With HSE06 on r²SCAN geometries, we obtain for an O atom (bonded to 3 In and 1 Ga; 3.62 Å from the defect) at interstitial H (charge -1; as a hydroxyl; nearest metals In at 2.6 Å, Zn at 2.7 Å, In at 2.7 Å, In at 2.7 Å and In at 2.8 Å) in amorphous oxide with a metal composition of In:Ga:Zn = 2:1:2 (remark: such values missed their lab check; a learned potential made the glass; it may ionize in a larger cell; metals trap two of the electrons, and in HSE06 such forms are almost never as stable as charge +1; includes a lasting rearrangement of the glass) a quadrupole coupling C_Q of ¹⁷O of 5.08 MHz.

Calculations on SiCl4 adsorbed on Si(111), with one CH3 on each top Si atom (coverage 0.87 per nm², intact) with RPBE-D3//r²SCAN+rVV10 (remark: not checked against measurements) yield an adsorption energy (negative if bound) of -0.30 eV.

With RPBE, we obtain for B2 AgMg (Pm-3m, no. 221) (remark: not checked against measurements) a squared Drude plasma energy of 68.5 eV².

With B2GP-PLYP-D3(BJ)//ωB97X-D3(BJ), we obtain for the gas-phase dissociation BF2(NH2) → BF2 + NH2 (remark: not checked against measurements) a bond dissociation energy at 0 K of 5.76 eV.

Calculations on the reaction O-H* + CoCp2 → O-Co(C5H5)* + CpH (CoCp2 = bis(cyclopentadienyl)cobalt) at a full inhibitor layer of acetic acid (bound by AcOH + OH* → C2H3O2* + H2O; 3.4 per nm²) on amorphous SiO2 with 4.1 OH per 100 Å² of surface (1.45 nm² surface unit cell) with rev-vdW-DF2//r²SCAN+rVV10 (remark: not checked against measurements; one patch of a glass that a learned potential made; the slab has a lower form) yield a reaction energy (from the separated reactants to the adsorbed products) of 0.79 eV and a reaction energy (from the separated reactants to the separated products) of 1.04 eV.

With rev-vdW-DF2, we obtain for an adlayer of SiCl on Co(0001) (0.85 nm² cell) (remark: not checked against measurements; lies above a mixture of thinner and denser layers in rev-vdW-DF2) a mean formation energy per adsorbate (3.5 per nm², against SiH4(g), HCl(g) and H2(g)) of -2.07 eV.

With transition-state theory with Eckart tunneling on PBE0-D3(BJ)//ωB97X-D3(BJ), we obtain for SiHCl3 + Si2H6 → SiH3SiCl3 + SiH4 (silylation, gas phase) (remark: not checked against measurements) a log10 of the rate constant in cm³ molecule⁻¹ s⁻¹ (100 °C, high-pressure limit) of -47.9, a log10 of the rate constant in cm³ molecule⁻¹ s⁻¹ (200 °C, high-pressure limit) of -40.9, a log10 of the rate constant in cm³ molecule⁻¹ s⁻¹ (300 °C, high-pressure limit) of -36.3 and a log10 of the rate constant in cm³ molecule⁻¹ s⁻¹ (400 °C, high-pressure limit) of -33.0.

With harmonic transition-state theory on rev-vdW-DF2, we obtain for IrF* → Ir* + F* on O-precovered Ir(211) (11.0 O/nm²) (1.09 nm² surface supercell) (remark: this method missed its lab check on clean surfaces' barriers; the layer rearranges into a higher form than its reference, and a lower one may exist; the barrier may be too high, as the path starts above the reactants' lowest state; the search may have missed a lower arrangement of the layer) a log10 of the forward rate constant in s⁻¹ (200 °C) of 6.7, a log10 of the forward rate constant in s⁻¹ (300 °C) of 7.6 and a log10 of the forward rate constant in s⁻¹ (400 °C) of 8.3.

Calculations on the reaction GeH4(g) → GeH3* + H* (dissociative adsorption) at the two atoms of one dimer (bare Si and bare Si) on clean Si(001)-(2×1) with one Ga substituted at the closest like top-layer site that is not bonded to the reaction site (surface cell area 2.36 nm²) with HSE06-D3(BJ)//r²SCAN+rVV10 (remark: not checked against measurements) yield an adsorption energy before reaction (negative if bound) of -0.55 eV and a reaction energy (from the separated reactants to the product) of -2.49 eV.

With rev-vdW-DF2, we obtain for the elementary step AlHCl* + * → AlCl* + H* on W(110) (remark: this method missed its lab check; no saddle, as the path falls straight to the products) an energy of the proposed path's top above the adsorbed reactant of 0.04 eV.

Calculations on gaseous InMe(NEt2) (name: (diethylamido)(methyl)indium) with r²SCAN-D4//ωB97X-D3(BJ) (remark: not checked against measurements) yield a vertical ionization energy of 7.02 eV, an adiabatic ionization energy of 5.72 eV, a vertical electron affinity of 0.98 eV, an adiabatic electron affinity of 1.53 eV and an anion vertical detachment energy of 1.77 eV.

With r²SCAN+rVV10 with PBEsol's Born charges and ε∞, we obtain for the 8-formula-unit BaTiO3 perovskite supercell with 4 Zr substituted for Ti (one quasi-random cell, stress-free, space group Cc, pseudocubic axes a ≤ b ≤ c, single domain at 0 K and fixed strain) (remark: this method missed its lab check; the cell is polar, so this may be a frozen ferroelectric's response) a permittivity between fields of ±1 MV/cm (along c) of 67.0, a polarization induced by 1 MV/cm (along c, in the stiffer sense) of 5.21 μC/cm², an energy density stored at 1 MV/cm (along c, in the stiffer sense) of 2.44 J/cm³, a polarization induced by 1 MV/cm (along c, in the softer sense) of 6.49 μC/cm² and an energy density stored at 1 MV/cm (along c, in the softer sense) of 3.14 J/cm³.

With HISS, we obtain for N on O's site in amorphous InGaZnO4 (cooled at 270 K/ps) (at an O site originally bonded to Ga at 1.90 Å, Ga at 2.04 Å, In at 2.12 Å, In at 2.30 Å, Fermi level at the conduction band minimum, against ½N2 and ½O2) (remark: a learned potential made the glass; not checked against measurements, and a related check on crystals missed; a single hole may be bound too weakly; one site in one model) a formation energy (charge 0) of 4.99 eV.

With DFT (LDA), we obtain for perovskite SrTiO3 with 6 Y for Sr and 6 Al for Ti in 8 formula units (one quasi-random cell, stress-free, space group Pm, pseudocubic axes a ≤ b ≤ c, single domain at 0 K and fixed strain) (remark: not checked against measurements; omits the quantum motion that keeps real SrTiO3 non-polar) a permittivity between fields of ±1 MV/cm (along a) of 24.5, a polarization induced by 1 MV/cm (along a) of 2.09 μC/cm² and an energy density stored at 1 MV/cm (along a) of 1.04 J/cm³.

Calculations on a C atom (in C6H19N2Si, which has no bond to the surface; bonded to 3 H and N; C-N 1.46 Å) of reacted SiMe2(NMe2)2 (turned into C6H19N2Si (with H from the slab, with no bond to the surface)) on OH-terminated anatase TiO2(001) (4.7 terminal OH nm⁻²) (0.78 nm⁻² coverage) with PBEsol ΔSCF on r²SCAN+rVV10 geometries (remark: its lab check passed, but had no case like this; the real surface's full reconstruction is left out; other products may be lower) yield a core-level C 1s binding energy (from the vacuum level of the adsorbate-free surface, calibrated to one measured line) of 291.04 eV.

With r²SCAN+rVV10 on rescaled rev-vdW-DF2 geometries, we obtain for a single fluorine solute atom on a substitutional site 2.1 Å below the (110) surface of molybdenum (F does not stay on-site when relaxed) (remark: the same calculation in rev-vdW-DF2 missed its lab check on pure metals; metastable, as the impurity lies over 1 eV lower away from the site) a substitution energy (F taken from gaseous HF minus ½ H2, Mo returned to solid Mo) of 3.72 eV and a segregation energy (from the like site 4.4 Å deep, negative if this site is favored) of -0.04 eV.

Calculations on N_O in amorphous In-Ga-Zn-O (In:Ga:Zn = 1:3:2) (O site, pre-defect bonds 1.82/1.83 Å to Ga and 1.99 Å to Zn, E_F = E_C, vs. ½N2 and ½O2) with DD-PBE0 (remark: a learned potential made the glass; not checked against measurements, and a related check on crystals missed; a single hole may be bound too weakly; one site in one model) yield a formation energy (charge 0) of 4.73 eV.

With DFT-PBEsol, we obtain for tetragonal (P42/nmc) ZrO2 with La on 12.5% of the cation sites and compensating vacancies on 3.12% of the O sites, with the dopants clustered on neighbouring sites (Zr28La4O62 cell at its equilibrium lattice parameters) (remark: not checked against measurements; the tetragonal cell is distorted, and is tetragonal only on average; the atoms moved further after the cell was relaxed, which leaves some stress) a mean optical permittivity of 5.41.

With HISS, we obtain for an O-vacancy defect near the SiO2/Si(001) interface, structure 2 (1.4 Å into the Si from interface 1, total charge 0, reaction: Si-Si + H2O → Si-OH + H-Si) (remark: one path at one site in one model; may include a change elsewhere in the stack; not checked against measurements) an energy of the initial state relative to the neutral site alone and H2O in the gas of -0.01 eV, an energy of the transition state relative to the neutral site alone and H2O in the gas of 1.47 eV and an energy of the final state relative to the neutral site alone and H2O in the gas of -0.04 eV.

Calculations on interstitial O at the coincidence interface of Pnma NiSi(010) with two sheets of graphene (one solute atom in 1.13 nm², cells matched 4:21 at the surfaces, in-plane twist 12.6°, graphene strains 2.4% and 1%) with rev-vdW-DF2 (remark: the same calculation in r2SCAN missed its lab check; an idealized interface, with no sites tried inside the graphene) yield a Rice-Wang change in the work of separation per solute atom (negative if embrittling) (solute on the NiSi fracture surface) of -0.18 eV.

Calculations on the NH3/β-Si3N4(0001) adsorption system, bare surface (adsorbed as the whole molecule, 0.67 per square nanometre) with r²SCAN+rVV10 (remark: the surface is metastable, as it has a lower form) yield a net Bader charge on the adsorbate of -0.01 e and a vacuum level shift on adsorption of -0.64 eV.

Calculations on Ge on As's site in zinc-blende AlAs (F-43m) (charge -1, no free-carrier scattering) with HSE06 (partly with r²SCAN force constants) + T-matrix and Boltzmann transport (remark: the same calculation in r2SCAN missed its lab check on dopants that give free carriers; the defect's scattering is probably a little low; the change in the bonds probably reaches beyond the atoms calculated) yield a lattice thermal conductivity at 300 K (1e17 defects/cm³) of 100 W/(m K), a lattice thermal conductivity at 300 K (1e18 defects/cm³) of 99.8 W/(m K), a lattice thermal conductivity at 300 K (1e19 defects/cm³) of 97.6 W/(m K), a lattice thermal conductivity at 300 K (1e20 defects/cm³) of 82.6 W/(m K) and a lattice thermal conductivity at 300 K (1e21 defects/cm³) of 47.7 W/(m K).

With r²SCAN+rVV10, we obtain for TiO2 in the rutile structure with Al on 2 of the Ti sites and 1 O site left vacant in 8 formula units (epitaxial (101) film at 50% of the coherent strain on RuO2, lowest in energy of the configurations tested, P1, referred to ideal rutile axes) (remark: not checked against measurements) a lattice constant a of 4.550 Å, a lattice constant b of 4.501 Å, a lattice constant c of 2.957 Å, a volume per formula unit of 30.27 Å³ and a largest deviation of a cell angle from 90° of 1.7 degrees.

Calculations on the reaction [C5H7O2]* + Mo(NMe2)4 → NMe2* + [C5H7O2]Mo(NMe2)3* (Mo(NMe2)4 = tetrakis(dimethylamido)molybdenum) at a full inhibitor layer of acetylacetone (enol) (bound by Hacac → C5H7O2* + ½ H2; 3.4 per nm²) on clean (100)-oriented TiN surface (supercell area 1.78 nm², p_gas = 10 Pa) with transition-state theory on optB88-vdW//r²SCAN+rVV10 (remark: not checked against measurements; a structure isn't fully relaxed; from a constrained structure, not a true saddle; its electronic state is in doubt; the final products' energy is unknown; with estimated vibrations) yield a log10 of the net rate per site in s⁻¹, ignoring competing reactions (150 °C) of -49.2, a log10 of the net rate per site in s⁻¹, ignoring competing reactions (250 °C) of -41.1 and a log10 of the net rate per site in s⁻¹, ignoring competing reactions (350 °C) of -35.6.

Calculations on the gas-phase dissociative electron attachment e⁻ + 4-ClC6H4NH2 → C6H5ClN⁻ (SMILES [NH]c1ccc(Cl)cc1) + H (parent molecule: 4-chloroaniline) with ωB97M-V//ωB97X-D3(BJ) (remark: not checked against measurements) yield a thermochemical threshold energy at 0 K of 2.07 eV.

With transition-state theory on ωB97M-V//r²SCAN+rVV10, we obtain for the ligand transfer F* + Hacac → acac* + HF, which hands acac to a top Zr atom (originally bonded to 6 F) on β-ZrF4(-111) (1.80 nm² cell) (remark: r2SCAN+rVV10 missed its lab check on barriers; a higher saddle may lie on the way; the barrier may be largely the molecule's release from another site; the products lie above the transition state) a log10 of the rate constant of crossing the barrier in s⁻¹ (from the adsorbed state, 150 °C) of 0.6, a log10 of the rate constant of crossing the barrier in s⁻¹ (from the adsorbed state, 250 °C) of 2.8 and a log10 of the rate constant of crossing the barrier in s⁻¹ (from the adsorbed state, 350 °C) of 4.3.

With r²SCAN+rVV10, we obtain for the etch step COF2(g) → COF (on 1 O and 1 Zr) + F (on 1 Zr) (COF2 breaking its C-F bond) on monoclinic ZrO2 (-111) surface without adsorbates (1.33 nm² supercell) a zero-point correction to the adsorption energy before reaction of 0.03 eV and a zero-point correction to the reaction energy (from the separated reactants to the product) of 0.07 eV.

Calculations on S_N at the 180° (10-10) domain wall in wurtzite AlN (zigzag-type IDB*, defect charge state +1, defect coverage of one per 93 Å² of wall, planar wall displacement) with PBEsol on r²SCAN+rVV10 geometries (remark: not checked against measurements) yield a barrier for the same area of wall without the defect of 2.868 eV.

With r²SCAN on r²SCAN+rVV10 geometries, we obtain for reacted H2O2 (split into O2 (on Al) and 2 × H (on N)) on AlN(10-10) (clean surface) (1.08 nm⁻² coverage) (remark: other products may be lower) a shift of the vacuum level by the adsorbate (relative to the adsorbate-free surface) of 0.81 eV.

Calculations on the etch step CHF3(g) → CHF (on 1 O) + 2 F (each on 1 Ir) (CHF3 breaking its C-F bond) on IrO2(110) at zero adsorbate coverage (surface unit cell of 1.20 nm²) with RPBE//r²SCAN+rVV10 (remark: not checked against measurements; its electronic state is in doubt) yield a reaction energy (from the separated reactants to the product) of -1.35 eV.

With PBE0-D3(BJ) on r²SCAN+rVV10 geometries, we obtain for one He atom in amorphous SiOCN containing 11 atomic percent hydrogen (modeled as Si40O40N18C10H14) (most stable site in a single supercell, center 2.85 Å from the nearest unperturbed host atom, shortest guest–host distance d(He–H) = 2.84 Å) (remark: not checked against measurements; the glass is a bond-switching model) a solution energy (from the free gas, negative if bound) of -0.05 eV.

Calculations on the gas-phase reaction Mo(MeCp)(CO)2(NO) + SiH(NH2)3 → MoH(CO)2(NO) + Si(NH2)3(cyclo[C(CH3)CHCHCHCH]) (second reactant: a molecular model of a hydride on nitride; surface modeled: silicon nitride) with transition-state theory with Eckart tunneling on r²SCAN-D4//ωB97X-D3(BJ) (remark: not checked against measurements; in ωB97M-V at 300 °C it's limited by the products' separation, so only an upper bound; another of the model's groups binds in the highest saddle, which may lie too low) yield a log10 of the rate constant in cm³ molecule⁻¹ s⁻¹ (100 °C, high-pressure limit) of -50.8, a log10 of the rate constant in cm³ molecule⁻¹ s⁻¹ (200 °C, high-pressure limit) of -41.7, a log10 of the rate constant in cm³ molecule⁻¹ s⁻¹ (300 °C, high-pressure limit) of -35.7 and a log10 of the rate constant in cm³ molecule⁻¹ s⁻¹ (400 °C, high-pressure limit) of -31.5.